We ran mBJ on a N_O center (site 4 of 6) in ordered In0.5Al1.5O3 (space group Cm) (x_N = 8.33%) and found that its total magnetic moment per cell is 1 μ_B and its maximum local spin moment is 0.551 μ_B. We ran PBE on Sb substituting for Te in K2MnTe2 (space group Ibam) (12.5% Sb) and found that its total magnetic moment per cell is 19 μ_B and its maximum local spin moment is 4.085 μ_B.